NaPd3Si2 (Imm2): theory against experiment

Density: calculated: r2SCAN 6.75 g/cm³ | expt.: 6.68 g/cm³ (orthorhombic, directly measured, not X-ray density)